At the r²SCAN+rVV10 level, AgUCl$_{6}$ (silver uranium chloride) in C2/m, monoclinic shows a distance to the convex hull of 11 meV/atom, an E$_{coh}$ of 3.81 eV/atom, a ρ$_{calc}$ of 4.30 g/cm^3 and a ΔE$_{f}$ with SOC of -1.691 eV/atom.
According to r²SCAN, intermetallic MnCo$_{3}$Ga$_{2}$ in Cmmm, orthorhombic has a Mn-3d N(E$_{F}$) per eV per Mn atom of 0.46, a Co-3d N(E$_{F}$) per eV per Co atom of 0.50, a Ga-4s N(E$_{F}$) per eV per Ga atom of 0.024 and a Ga-4p N(E$_{F}$) per eV per Ga atom of 0.17.
At the r²SCAN level, BaMgAlSi$_{2}$ (barium magnesium aluminum silicide) in I$\bar{4}$m2, tetragonal shows an abs. cross section per particle volume (small sphere in water, 400–700 nm) of 10 μm²/μm³ and an abs. cross section per particle volume (small sphere in water, 700–1350 nm) of 6.1 μm²/μm³.
According to r²SCAN, IrK2Cl4F2 in I4/mmm has a density of states effective mass for electrons of 20 m_0, a 300 K effective density of conduction-band states N$_{C}$ of 2.2e+21 cm⁻³, a ΔE to next CB (same spin) of 1.61 eV, an effective mass (holes) of 4.2 m_0, a m$_{dh}$* of 5.1 m_0 and an effective density of states for holes at room temperature of 2.9e+20 cm⁻³.
At the r²SCAN level, Ir2AgZn9 in P4/mmm shows a NN Ir–Zn separation of 2.65 Å, a distance between nearest zinc atoms of 2.65 Å and a NN Ag–Zn separation of 2.71 Å.
According to r²SCAN, RbBiCu$_{2}$F$_{8}$ (rubidium bismuth copper fluoride) in I422, tetragonal has a modulus of the Cu atomic spin moment with SO coupling of 0.75 μB.
At the r²SCAN level, intermetallic CoRhPt in I4mm, tetragonal shows a plasma frequency of 6.92 eV, a root-mean-square Fermi velocity of 6.33 ×10⁵ m/s, a λ × ρ$_{0}$ of 7.30 ×10⁻¹⁶ Ω m², a minimum plasma energy ħω_p of 5.84 eV, a largest principal plasma frequency of 7.39 eV and a ρλ product along the best axis of 6.04 ×10⁻¹⁶ Ω m².
At the r²SCAN level, AuHf4N2S in P-6m2 shows a calculated E$_{g}$ (with SOC) of 0.00 eV.